First-principles data

[HSE06] ZrHfS₄ (No. 11), (010) surface plane, t_film = 7.5 Å: valence band maximum below the vacuum level = 6.00 eV